Computed values

DFT (LDA) gives ordered Sn0.5Ge0.5Se2 (I-4) (remark: doubtful: it includes the strain energy of another functional's geometry) an enthalpy of formation of -0.20 eV/atom.

DFT-r2SCAN gives SnSi5 (P3m1) an enthalpy of formation of 0.11 eV/atom.

DFT-r2SCAN gives Ti4ZnPd (Cmmm) an enthalpy of formation of -0.33 eV/atom.

DFT-HSE06 predicts that HfZr2 (I4/mmm) (remark: doubtful: it includes the strain energy of another functional's geometry) has an enthalpy of formation of 0.10 eV/atom.

DFT-HSE06 gives ZnAl2SiN4 (Pm) an enthalpy of formation of -1.12 eV/atom.

DFT-r2SCAN predicts that HgCu3O2 (P2) has an enthalpy of formation of -0.38 eV/atom.

DFT-r2SCAN predicts that K2YBiTe4 (P2/m) has an enthalpy of formation of -1.21 eV/atom.

AM05 predicts that Y2ZnGa (P4/mmm) (remark: doubtful: it includes the strain energy of another functional's geometry) has an enthalpy of formation of -0.49 eV/atom.